{"formula": "Ge substituted at the Ru position in non-crystalline Ru50Ti50", "case": "unweighted average over sites", "xc": "RPBE on r2SCAN geometries", "remark": "not checked against measurements; a learned potential made the glass; sites were chosen for an easy hop of the host's atom", "E_bind to an adjacent Ru vacancy (> 0 for attraction) [eV]": 0.03, "Em into a neighbouring V_Ru [eV]": 0.42}
{"formula": "Pt substituted at the Ru position in non-crystalline Ru50Ti50", "case": "unweighted average over sites", "xc": "PBEsol on r2SCAN geometries", "remark": "not checked against measurements; a learned potential made the glass; sites were chosen for an easy hop of the host's atom", "E_bind to an adjacent Ru vacancy (> 0 for attraction) [eV]": 0.17, "Em into a neighbouring V_Ru [eV]": 0.57}
{"formula": "Pd substituted at the Ru position in non-crystalline Ru72B28", "case": "unweighted average over sites", "xc": "PBEsol on r2SCAN geometries", "remark": "not checked against measurements; a learned potential made the glass; some hops differ from the host atom's; sites were chosen for an easy hop of the host's atom", "E_bind to an adjacent Ru vacancy (> 0 for attraction) [eV]": 0.35}
{"formula": "Ge substituted at the Ru position in non-crystalline Ru37Ta37N26", "case": "unweighted average over sites", "xc": "DFT-r2SCAN", "remark": "not checked against measurements; a learned potential made the glass; some hops differ from the host atom's; only 1 site gave a value; sites were chosen for an easy hop of the host's atom", "E_bind to an adjacent Ru vacancy (> 0 for attraction) [eV]": -0.17}
{"formula": "Ag substituted at the Ru position in non-crystalline Ru50Ti50", "case": "unweighted average over sites", "xc": "PBEsol on r2SCAN geometries", "remark": "not checked against measurements; a learned potential made the glass; sites were chosen for an easy hop of the host's atom", "E_bind to an adjacent Ru vacancy (> 0 for attraction) [eV]": 0.06}